First-principles data

Formula & Space group & Case & Method & Remark & Result \\
\hline
Cd4Zn2S3Te3 & P3m1, #156 & mercury incorporated on the cadmium sublattice (site 2 of 4), 1 in 12 & r2SCAN & - & cell parameter a 4.296 Å; c-axis lattice parameter 21.02 Å; ⟨dNN⟩ (dopant site, 4-fold coordination) 2.673 Å; ΔV_atom/V_atom 0.145 % \\
Sr3InAlSi2 & Imm2, #44 & (010) facet, 11.9 Å film & LDA & - & electron work function 2.50 eV \\
Ti2TaNi & P4/mmm, #123 & (110) facet, 6.3 Å film & r2SCAN & - & D(E) averaged from about 0.2 eV below to about 0.2 eV above EF 1.224 states/eV per atom \\
Ag2Te3 & Immm, #71 & (001) facet, 14.9 Å film & r2SCAN & - & mean nearest-neighbour (NN) spacing 2.786 Å; film thickness (nucleus to nucleus) 13.99 Å; closest atom–atom distance 2.732 Å \\
RhCoHgGa & F-43m, #216 & - & r2SCAN & - & net spin moment 0.38 Bohr magnetons per atom \\
Sr2Bi2O2Se3 & C2/m, #12 & (010) facet, 4.1 Å film & PET-OMAD-S (machine-learned potential) & - & E_surf 0.44 J m-2 \\
epsilon-Fe5Al8 & - & - & PBEsol & - & heat of formation -0.29 eV/atom \\
MAX-phase Ti2GaC & - & (10-10) facet, 7.9 Å film & LDA & doubtful & D(E) averaged from about 0.2 eV below to about 0.2 eV above EF 0.674 states/eV per atom \\